Simulation summary

splitting of Ir(PF3)4* into Ir(PF3)3* + PF3* on the mixed aluminum/iridium-terminated IrAl(110) surface; harmonic transition-state theory on rev-vdW-DF2 (remark: this method missed its lab check on barriers; the saddle is mainly another motion than the bond's breaking); log10 of the forward rate constant in s⁻¹ at 200 °C: 11.2; log10 of the forward rate constant in s⁻¹ at 300 °C: 11.4; log10 of the forward rate constant in s⁻¹ at 400 °C: 11.5; lg(k_rev/s⁻¹) at 300 °C, site-normalised, unit coverages: -8.6
surface reaction Al(CH3)3F(ads) + TiF3(ads) → Al(CH3)2F(ads) + Ti(CH3)F3(ads) on Al-terminated Al3Ti(110); harmonic transition-state theory on rev-vdW-DF2 (remark: this method missed its lab check on barriers); log₁₀(k_1/s⁻¹), forward step, per site with θ = 1 for each adsorbed reactant, T = 200 °C: 11.1; log₁₀(k_1/s⁻¹), forward step, per site with θ = 1 for each adsorbed reactant, T = 300 °C: 11.4; log₁₀(k_1/s⁻¹), forward step, per site with θ = 1 for each adsorbed reactant, T = 400 °C: 11.5; lg(k_rev/s⁻¹) at 300 °C, site-normalised, unit coverages: 3.5
fragmentation of surface-bound Si3H8 into surface-bound SiH3SiH2 and SiH3 on NiSi(111) with Ni/Si termination and a pre-existing Si adlayer of 2.6 atoms nm⁻², lateral cell area: 1.16 nm²; harmonic transition-state theory on RPBE//rev-vdW-DF2 (remark: DFT didn't follow the whole path; the reactant is unbound in this method, so this means little); log10 of the forward rate constant in s⁻¹ at 200 °C: -0.5; log10 of the forward rate constant in s⁻¹ at 300 °C: 1.5; log10 of the forward rate constant in s⁻¹ at 400 °C: 2.8
cyclo[CCCH2CH2CCHCH2CH2]* + O* → cyclo[CCCH2CH2CHCCH2CH]* + OH* on Ir(211); harmonic transition-state theory on optB88-vdW//rev-vdW-DF2 (remark: the same calculation in rev-vdW-DF2 missed its lab check on barriers; the barrier may be too low, as DFT didn't follow the whole path); log₁₀(k_1/s⁻¹), forward step, per site with θ = 1 for each adsorbed reactant, T = 200 °C: -9.8; log₁₀(k_1/s⁻¹), forward step, per site with θ = 1 for each adsorbed reactant, T = 300 °C: -5.8; log₁₀(k_1/s⁻¹), forward step, per site with θ = 1 for each adsorbed reactant, T = 400 °C: -3.0; lg(k_rev/s⁻¹) at 300 °C, site-normalised, unit coverages: -5.4
SiCl3F(ads) → SiCl2F(ads) + Cl(ads) on Si-terminated C54-phase TiSi2(111); harmonic transition-state theory on RPBE//rev-vdW-DF2 (remark: the reactant is unbound in this method, so this means little); log10 of the forward rate constant in s⁻¹ at 200 °C: 2.8; log10 of the forward rate constant in s⁻¹ at 300 °C: 4.4; log10 of the forward rate constant in s⁻¹ at 400 °C: 5.6
scission of AlHBr2* into AlHBr* and Br* on γ-TiAl(110) terminated by Al; harmonic transition-state theory on RPBE//rev-vdW-DF2; log10 of the forward rate constant in s⁻¹ at 200 °C: 9.2; log10 of the forward rate constant in s⁻¹ at 300 °C: 9.8; log10 of the forward rate constant in s⁻¹ at 400 °C: 10.2; lg(k_rev/s⁻¹) at 300 °C, site-normalised, unit coverages: 11.4; log10 of the reaction probability per gas-surface collision at 300 °C: 0.0
the reaction Ru(acac)2(CO)2* → Ru(acac)2(CO)* + CO* on Ru(0001) precovered with 5.7 NH per nm², 1.59 nm² cell, acac: acetylacetonate; harmonic transition-state theory on rev-vdW-DF2 (remark: this method missed its lab check on clean surfaces' barriers; may be too fast, as any rise to the separated fragments isn't counted); log10 of the forward rate constant in s⁻¹ at 200 °C: 11.1; log10 of the forward rate constant in s⁻¹ at 300 °C: 11.3; log10 of the forward rate constant in s⁻¹ at 400 °C: 11.5
the reaction CH3NC(CH2)NCH3* → CH3NC(CH2)NCH2* + H* on Si-terminated NiSi2(111); harmonic transition-state theory on RPBE//rev-vdW-DF2 (remark: the barrier may be too low, as DFT didn't follow the whole path); log10 of the forward rate constant in s⁻¹ at 200 °C: 2.0; log10 of the forward rate constant in s⁻¹ at 300 °C: 4.0; log10 of the forward rate constant in s⁻¹ at 400 °C: 5.4; lg(k_rev/s⁻¹) at 300 °C, site-normalised, unit coverages: 6.6